Within r2SCAN meta-GGA, rubidium metavanadate (space group Pbcm) is found to have an energy above hull of 0.0 meV/atom, a cohesive energy of 5.33 eV/atom and a density of 3.56 g/cm³.

Within r2SCAN+SOC, electrons in Ca3SiO5 (space group P63mc) is found to have a Seebeck coefficient at 600 K (doping 1e+18 per cm³) of -494 μV/K, a Seebeck coefficient at 600 K (doping 1e+19 per cm³) of -298 μV/K and a Seebeck coefficient at 600 K (doping 1e+20 per cm³) of -126 μV/K.

Within r2SCAN meta-GGA, SrCa2SbN (space group P4/mmm) is found to have a rms displacement at 298 K (N, c) of 0.080 Å and a rms displacement at 298 K (N, perpendicular to c) of 0.085 Å.

Within r2SCAN meta-GGA, CsAs4F13 (space group I-4) is found to have an elastic constant (C16) of -1.9 GPa.